First-principles data

strontium lead nitride (SrPbN<sub>2</sub>) (space group I-42d) by DD-PBE0 -> computed band gap 1.1 eV
intermetallic BaPtSn (space group P-6m2) by PET-MAD-S 1.6 (machine-learned potential) -> volume 30 Å³/atom